When t-HfO2 (space group P42/nmc) with 3.12% Si on cation sites and 1.56% uncompensated V_O per O site (stress-free, Hf31SiO63 SQS supercell, one configuration) is calculated with r2SCAN+rVV10, the effective coordination number of silicon is 4.0, the d_mean(Si), bond length is 1.671 angstrom, the effective coordination number of hafnium is 6.4, the d_mean(Hf), bond length is 2.129 angstrom, the effective coordination number of oxygen is 3.1 and the d_mean(O), bond length is 2.099 angstrom.
When monoclinic (P21/c) ZrO2 with Si on 6.25% of the cation sites (clamped to the polar phase's (001) plane at +2% biaxial strain, in its own lowest orientation, one quasi-random Zr30Si2O64 cell) is calculated with r2SCAN+rVV10, the effective coordination number of silicon is 4.4, the d_mean(Si), bond length is 1.719 angstrom, the effective coordination number of zirconium is 6.4, the d_mean(Zr), bond length is 2.133 angstrom, the effective coordination number of oxygen is 3.0 and the d_mean(O), bond length is 2.084 angstrom.
When tetragonal (P42/nmc) Hf0.5Zr0.5O2 with Si on 6.25% of the cation sites (clamped to the polar phase's (111) plane at -3% biaxial strain, in its own lowest orientation, one quasi-random Hf15Zr15Si2O64 cell) is calculated with r2SCAN+rVV10 (remark: the tetragonal cell is distorted, and is tetragonal only on average), the effective coordination number of silicon is 4.0, the d_mean(Si), bond length is 1.667 angstrom, the effective coordination number of hafnium is 6.3, the d_mean(Hf), bond length is 2.111 angstrom, the effective coordination number of zirconium is 6.7 and the d_mean(Zr), bond length is 2.140 angstrom.
When Mg/Si co-substituted wurtzite Al0.75Sc0.25N with cation-site fractions of 2.08% Mg and 2.08% Si (stress-free, Al34Sc12SiMgN48 SQS supercell, one configuration) is calculated with r2SCAN+rVV10, the effective coordination number of silicon is 4.0, the d_mean(Si), bond length is 1.790 angstrom, the effective coordination number of nitrogen is 3.8 and the d_mean(N), bond length is 1.927 angstrom.
We ran r2SCAN+rVV10 on tetragonal (P42/nmc) HfO2 with Si on 6.25% of the cation sites, with the dopants filling adjacent cation planes in turn, normal to the polar phase's c axis (stress-free, Hf30Si2O64 cell) (remark: the tetragonal cell is distorted, and is tetragonal only on average) and found that its effective coordination number of silicon is 4.0, its d_mean(Si), bond length is 1.663 angstrom, its effective coordination number of hafnium is 6.5, its d_mean(Hf), bond length is 2.127 angstrom, its effective coordination number of oxygen is 3.0 and its d_mean(O), bond length is 2.066 angstrom.
We ran r2SCAN+rVV10 on Si:HfO2 in the antipolar Pbca phase, 18.8 cation% Si (stress-free, Hf26Si6O64 SQS supercell, one configuration) and found that its effective coordination number of silicon is 4.5, its d_mean(Si), bond length is 1.718 angstrom, its effective coordination number of hafnium is 6.5, its d_mean(Hf), bond length is 2.121 angstrom, its effective coordination number of oxygen is 2.6 and its d_mean(O), bond length is 1.983 angstrom.
When Si:Hf0.5Zr0.5O2 in the antipolar Pbca phase, 9.38 cation% Si (stress-free, Zr15Hf14Si3O64 SQS supercell, one configuration) is calculated with r2SCAN+rVV10, the effective coordination number of silicon is 4.5, the d_mean(Si), bond length is 1.729 angstrom, the effective coordination number of hafnium is 6.8, the d_mean(Hf), bond length is 2.130 angstrom, the effective coordination number of zirconium is 6.7 and the d_mean(Zr), bond length is 2.141 angstrom.
We ran r2SCAN+rVV10 on monoclinic (P21/c) Hf0.5Zr0.5O2 with Si on 6.25% of the cation sites and uncompensated vacancies on 1.56% of the O sites (stress-free, one quasi-random Hf15Zr15Si2O63 cell) and found that its effective coordination number of silicon is 3.9, its d_mean(Si), bond length is 1.752 angstrom, its effective coordination number of hafnium is 6.5, its d_mean(Hf), bond length is 2.117 angstrom, its effective coordination number of zirconium is 6.4 and its d_mean(Zr), bond length is 2.126 angstrom.
When non-polar orthorhombic HfO2 (space group Pbcn) doped with 6.25 cat.% Si (stress-free, Hf30Si2O64 SQS supercell, one configuration) is calculated with r2SCAN+rVV10, the effective coordination number of silicon is 5.8, the d_mean(Si), bond length is 1.825 angstrom, the effective coordination number of hafnium is 5.8, the d_mean(Hf), bond length is 2.079 angstrom, the effective coordination number of oxygen is 2.8 and the d_mean(O), bond length is 2.050 angstrom.
We ran r2SCAN+rVV10 on antipolar orthorhombic (Pbca) HfO2 with Si on 12.5% of the cation sites, with the dopants filling adjacent cation planes in turn, normal to the polar phase's c axis (σ = 0, Hf28Si4O64 supercell) and found that its effective coordination number of silicon is 4.6, its d_mean(Si), bond length is 1.725 angstrom, its effective coordination number of hafnium is 6.7, its d_mean(Hf), bond length is 2.129 angstrom, its effective coordination number of oxygen is 2.9 and its d_mean(O), bond length is 2.036 angstrom.
We ran r2SCAN+rVV10 on polar orthorhombic (Pca21) ZrO2 with Si on 3.12% of the cation sites and uncompensated vacancies on 3.12% of the O sites (stress-free, one quasi-random Zr31SiO62 cell) and found that its effective coordination number of silicon is 5.5, its d_mean(Si), bond length is 1.811 angstrom, its effective coordination number of zirconium is 6.4, its d_mean(Zr), bond length is 2.141 angstrom, its effective coordination number of oxygen is 3.3 and its d_mean(O), bond length is 2.118 angstrom.
We ran r2SCAN+rVV10 on polar orthorhombic (space group No. 29) Hf0.5Zr0.5O2 with Si on 6.25% of cation sites and uncompensated V_O on 3.12% of the O sublattice (stress-free, Hf15Zr15Si2O62 SQS supercell, one configuration) (remark: the polar phase is strongly distorted) and found that its effective coordination number of silicon is 3.9, its d_mean(Si), bond length is 1.759 angstrom, its effective coordination number of hafnium is 6.3, its d_mean(Hf), bond length is 2.113 angstrom, its effective coordination number of zirconium is 6.4 and its d_mean(Zr), bond length is 2.137 angstrom.
We ran r2SCAN+rVV10 on the ferroelectric orthorhombic phase of ZrO2 with 12.5% Si on cation sites, the dopants filling neighbouring cation layers perpendicular to [100] one after another (σ = 0, Zr28Si4O64 supercell) and found that its effective coordination number of silicon is 5.1, its d_mean(Si), bond length is 1.773 angstrom, its effective coordination number of zirconium is 6.5, its d_mean(Zr), bond length is 2.136 angstrom, its effective coordination number of oxygen is 2.9 and its d_mean(O), bond length is 2.049 angstrom.
We ran r2SCAN+rVV10 on tetragonal (P42/nmc) ZrO2 with Si on 6.25% of the cation sites and uncompensated vacancies on 3.12% of the O sites (stress-free, one quasi-random Zr30Si2O62 cell) and found that its effective coordination number of silicon is 4.0, its d_mean(Si), bond length is 1.673 angstrom, its effective coordination number of zirconium is 6.4, its d_mean(Zr), bond length is 2.146 angstrom, its effective coordination number of oxygen is 3.0 and its d_mean(O), bond length is 2.081 angstrom.
When antipolar Pbca Hf0.5Zr0.5O2 co-doped with 12.5% Al and 6.25% Si on the cation sublattice and charge-compensated by 3.12% vacancies on the O sublattice (stress-free, Hf13Zr13Al4Si2O62 SQS supercell, one configuration) is calculated with r2SCAN+rVV10, the effective coordination number of silicon is 4.4, the d_mean(Si), bond length is 1.681 angstrom, the effective coordination number of oxygen is 2.9 and the d_mean(O), bond length is 2.037 angstrom.
When Si:HfO2 in the antipolar Pbca phase, 9.38 cation% Si (stress-free, Hf29Si3O64 SQS supercell, one configuration) is calculated with r2SCAN+rVV10, the effective coordination number of silicon is 4.8, the d_mean(Si), bond length is 1.754 angstrom, the effective coordination number of hafnium is 6.7, the d_mean(Hf), bond length is 2.127 angstrom, the effective coordination number of oxygen is 3.0 and the d_mean(O), bond length is 2.060 angstrom.
We ran r2SCAN+rVV10 on tetragonal HfO2:Si,Ti (P42/nmc, 3.12% Si and 3.12% Ti relative to all cations) (stress-free, Hf30SiTiO64 SQS supercell, one configuration) (remark: the tetragonal cell is distorted, and is tetragonal only on average) and found that its effective coordination number of silicon is 4.0, its d_mean(Si), bond length is 1.666 angstrom, its effective coordination number of hafnium is 6.5, its d_mean(Hf), bond length is 2.126 angstrom, its effective coordination number of titanium is 4.8 and its d_mean(Ti), bond length is 1.920 angstrom.
When polar orthorhombic (Pca21) HfO2 with Si on 3.12% of the cation sites and uncompensated vacancies on 3.12% of the O sites (stress-free, one quasi-random Hf31SiO62 cell) is calculated with r2SCAN+rVV10, the effective coordination number of silicon is 5.4, the d_mean(Si), bond length is 1.810 angstrom, the effective coordination number of hafnium is 6.5, the d_mean(Hf), bond length is 2.126 angstrom, the effective coordination number of oxygen is 3.3 and the d_mean(O), bond length is 2.106 angstrom.
When TiO2 in the anatase structure with Ti-site substitution of 1 Si per 8 f.u. (sp. gr. P-42m, zero applied stress) is calculated with r2SCAN+rVV10 (remark: not checked against measurements), the Si effective coordination number is 6, the maximum atomic displacement of Si relative to its ideal position is 0.00 angstrom and the maximum atomic displacement of O relative to its ideal position is 0.19 angstrom.
When ZB Al0.75Sc0.25N containing 8.33% zinc and 8.33% silicon (cation basis) (stress-free, Al28Sc12Si4Zn4N48 SQS supercell, one configuration) is calculated with r2SCAN+rVV10, the effective coordination number of silicon is 3.9, the d_mean(Si), bond length is 1.781 angstrom, the effective coordination number of nitrogen is 3.7 and the d_mean(N), bond length is 1.919 angstrom.
We ran r2SCAN+rVV10 on silicon-doped HfO2 in the polar Pca2_1 phase, Si on 3.12% of cation sites (stress-free, Hf31SiO64 SQS supercell, one configuration) and found that its effective coordination number of silicon is 5.3, its d_mean(Si), bond length is 1.816 angstrom, its effective coordination number of hafnium is 6.6, its d_mean(Hf), bond length is 2.125 angstrom, its effective coordination number of oxygen is 3.3 and its d_mean(O), bond length is 2.106 angstrom.
We ran r2SCAN+rVV10 on a superlattice of alternating rutile TiO2 and SiO2 layers in the (001) orientation (1 and 3 cation planes in turn, stress-free, space group Cmmm) (remark: not checked against measurements) and found that its Si effective coordination number is 6, its maximum atomic displacement of Si relative to its ideal position is 0.03 angstrom and its maximum atomic displacement of O relative to its ideal position is 0.10 angstrom.